First-principles data

Rh(cyclo-C(CH₂)CHCHCHCH)* → Rh* + cyclo-C(CH₂)CHCHCHCH* on Rh(211); harmonic transition-state theory on rev-vdW-DF2 (remark: this method missed its lab check on barriers; an adsorbate's ring lies on the surface, and has nearly left its metal); log10 of the forward rate constant in s⁻¹ (200 °C) 7.8; log10 of the forward rate constant in s⁻¹ (300 °C) 8.7; log10 of the forward rate constant in s⁻¹ (400 °C) 9.3
reaction SiH3CH3* → CH3* + SiH3* on Si-terminated PtSi(011) (axes b < a < c) precovered with 5.1 F per nm², slab area 1.58 × 10⁻¹⁴ cm² per cell; harmonic transition-state theory on RPBE//rev-vdW-DF2 (remark: it may split as it lands; the reactant is unbound in this method, so this means little); log10 of the forward rate constant in s⁻¹ (200 °C) -13.9; log10 of the forward rate constant in s⁻¹ (300 °C) -9.4; log10 of the forward rate constant in s⁻¹ (400 °C) -6.2
the reaction Ru(C2H5)Cp(CO)2* → Ru(CH3CH)Cp(CO)2* + H* on Ru(0001) precovered with 5.0 O per nm², 1.59 nm² cell; harmonic transition-state theory on r2SCAN+rVV10//rev-vdW-DF2 (remark: the same calculation in rev-vdW-DF2 missed its lab check on clean surfaces' barriers; may be too fast, as any rise to the separated fragments isn't counted); log10 of the forward rate constant in s⁻¹ (200 °C) 8.7; log10 of the forward rate constant in s⁻¹ (300 °C) 9.4; log10 of the forward rate constant in s⁻¹ (400 °C) 9.8
reaction HfCpNCl2* → HfCpCl2* + N* on Hf/N-terminated HfN(100); harmonic transition-state theory on rev-vdW-DF2 (remark: this method missed its lab check on barriers; the saddle has no imaginary mode on a rigid slab); log10 of the forward rate constant in s⁻¹ (200 °C) -8.5; log10 of the forward rate constant in s⁻¹ (300 °C) -4.8; log10 of the forward rate constant in s⁻¹ (400 °C) -2.3; log10 of the backward rate constant in s⁻¹ (300 °C, per site at unit coverages) 10.8
surface reaction AlClI₃* → AlClI₂* + I* on aluminum-terminated D023-ZrAl₃(110); harmonic transition-state theory on optB88-vdW//rev-vdW-DF2 (remark: the same calculation in rev-vdW-DF2 missed its lab check on barriers; an earlier saddle may be higher); log10 of the forward rate constant in s⁻¹ (200 °C) 12.1; log10 of the forward rate constant in s⁻¹ (300 °C) 12.2; log10 of the forward rate constant in s⁻¹ (400 °C) 12.3; log10 of the backward rate constant in s⁻¹ (300 °C, per site at unit coverages) 2.2
CH₃CH₂I(a) → CH₂CH₂I(a) + H(a) on the Mo(110) surface with a preadsorbed iodine density of 5.3 atoms/nm², slab area 1.12 × 10⁻¹⁴ cm² per cell; harmonic transition-state theory on optB88-vdW//rev-vdW-DF2 (remark: the same calculation in rev-vdW-DF2 missed its lab check on clean surfaces' barriers; the barrier may be too high, as the path starts above the reactants' lowest state; the saddle is mainly another motion than the bond's breaking; further bonds break past the saddle); log10 of the forward rate constant in s⁻¹ (200 °C) 7.8; log10 of the forward rate constant in s⁻¹ (300 °C) 8.6; log10 of the forward rate constant in s⁻¹ (400 °C) 9.2
the reaction AlI2* → AlI* + I* on Al-terminated Ni2Al3(10-11); harmonic transition-state theory on RPBE//rev-vdW-DF2; log10 of the forward rate constant in s⁻¹ (200 °C) 10.7; log10 of the forward rate constant in s⁻¹ (300 °C) 10.9; log10 of the forward rate constant in s⁻¹ (400 °C) 11.1; log10 of the backward rate constant in s⁻¹ (300 °C, per site at unit coverages) 4.7
reaction SiH3CH3* → CH3* + SiH3* on Si-terminated MnP-type RhSi(011) (axes b < a < c) precovered with 4.4 CH2CHCH2 per nm², slab area 1.58 × 10⁻¹⁴ cm² per cell; harmonic transition-state theory on optB88-vdW//rev-vdW-DF2 (remark: the same calculation in rev-vdW-DF2 missed its lab check on clean surfaces' barriers; the barrier may be too high, as the path starts above the reactants' lowest state; the layer rearranges into a higher form than its reference, and a lower one may exist); log10 of the forward rate constant in s⁻¹ (200 °C) -36.8; log10 of the forward rate constant in s⁻¹ (300 °C) -28.5; log10 of the forward rate constant in s⁻¹ (400 °C) -22.6; log10 of the reaction probability per collision from the gas (300 °C, if the layer doesn't block it) -40.0
HCOOH* dissociation to CHOH* and O* on the Ir(111) surface with 1.2 preadsorbed EtCp ligands per nm², slab area 1.61 × 10⁻¹⁴ cm² per cell; harmonic transition-state theory on rev-vdW-DF2 (remark: this method missed its lab check on clean surfaces' barriers); log10 of the forward rate constant in s⁻¹ (200 °C) 4.2; log10 of the forward rate constant in s⁻¹ (300 °C) 5.6; log10 of the forward rate constant in s⁻¹ (400 °C) 6.5; log10 of the backward rate constant in s⁻¹ (300 °C, per site at unit coverages) 7.5
reaction AlH3(N(CH3)3)* → AlH2(N(CH3)3)* + H* on Al-terminated Al3Ti(110) precovered with 15.0 F per nm², slab area 1.4 × 10⁻¹⁴ cm² per cell; harmonic transition-state theory on rev-vdW-DF2 (remark: this method missed its lab check on clean surfaces' barriers; the surface itself rearranges; the layer rearranges into a lower form than its reference; an adsorbed state may be short-lived; it may split as it lands; the layer has a lower arrangement that the search missed; the barrier may be far too high, as the path may not begin at the reactant's lowest pose; counts from the reactant's rearranged layer; the top may be too high, as its layer is in a higher form than the reactant's; may include a further rebuilding of the surface; may be too fast, as any rise to the separated fragments isn't counted); log10 of the forward rate constant in s⁻¹ (200 °C) 1.7; log10 of the forward rate constant in s⁻¹ (300 °C) 3.4; log10 of the forward rate constant in s⁻¹ (400 °C) 4.6
the reaction cyclo[CH2CH2CHCHCHCHCHCH]* → cyclo[CH2CHCHCHCHCHCHCH]* + H* on Al/Cu-terminated η2-CuAl(001) (axes b < c < a); harmonic transition-state theory on RPBE//rev-vdW-DF2; log10 of the forward rate constant in s⁻¹ (200 °C) -0.2; log10 of the forward rate constant in s⁻¹ (300 °C) 2.1; log10 of the forward rate constant in s⁻¹ (400 °C) 3.7; log10 of the backward rate constant in s⁻¹ (300 °C, per site at unit coverages) 5.7; log10 of the reaction probability per collision from the gas (300 °C) -4.3
reaction Al(dmap)(CH3)2* → Al(dmap)(CH3)* + CH3* on Al-terminated θ-CuAl2(001) precovered with 3.3 dmap per nm², 1.83 nm² cell, dmap: 1-dimethylamino-2-propoxide; harmonic transition-state theory on r2SCAN+rVV10//rev-vdW-DF2 (remark: the same calculation in rev-vdW-DF2 missed its lab check on clean surfaces' barriers; the surface itself rearranges; the layer rearranges into a higher form than its reference, and a lower one may exist); log10 of the forward rate constant in s⁻¹ (200 °C) -11.2; log10 of the forward rate constant in s⁻¹ (300 °C) -7.4; log10 of the forward rate constant in s⁻¹ (400 °C) -4.8; log10 of the backward rate constant in s⁻¹ (300 °C, per site at unit coverages) 3.3; log10 of the reaction probability per collision from the gas (300 °C, if the layer doesn't block it) -19.9